Simulation summary

c-elemental silicon, Zn(Si)–N(Si), charge -1, C3v symmetry
functional: RPBE at r²SCAN's lattice
average N–Si bond length (3 bonds of the defect N, 64-site supercell, single k-point): 1.885 Å

4H-carborundum, N(C)–Cl(C), 4H polytype, charge +2, C1 symmetry
functional: HSE06 at r²SCAN's lattice
mean separation of the defect's nitrogen atom from 3 neighbouring silicon atoms: 1.762 Å